Computed values

Q: What does RPBE//r2SCAN+rVV10 give for the etch step (*O)SiF3 + HF(g) + H2O(g) → *OH + H2O(g) + SiF4(g) (HF breaking the last Si-O back bond, with H2O as the proton's relay; once the site has reacted with 2 HF) on α-SiO2 (cristobalite) (101) functionalized with 4.9 NH2 groups per nm² (A_cell = 1.63 nm²) (remark: r2SCAN+rVV10 missed its lab check on barriers; a higher saddle may lie on the way; a lower path may exist; a proton is already shared or passed in the adsorbed state; the saddle covers only a later part of the step; the surface is metastable, as it has a lower form)?
A: The E_act (adsorbed reactants → TS) is 1.41 eV.